Computed values

| Formula | System | Theory | Remark | Elastic constant C44 [GPa] | Elastic constant C55 [GPa] | Elastic constant C66 [GPa] |
|---|---|---|---|---|---|---|
| Be-substituted polar orthorhombic Hf$_{0.5}$Zr$_{0.5}$O$_{2}$ with Be on 3.12% of cation sites and 1.56% of the O sites vacant to compensate it | (001)-oriented film, ε = 0% (biaxial), one Zr$_{16}$Hf$_{15}$BeO$_{63}$ special quasirandom structure, monodomain, x1 along the long cell axis, x3 along P referenced to fluorite | r2SCAN meta-GGA | not checked against measurements | 85 | 76 | 113 |
| polar orthorhombic (Pca21) ZrO$_{2}$ | film orientation (111), biaxial strain 0%, domain state: single, tensor axes: 1 = long axis, 3 = P direction from the fluorite reference | r2SCAN meta-GGA | not checked against measurements | 86 | 84 | 122 |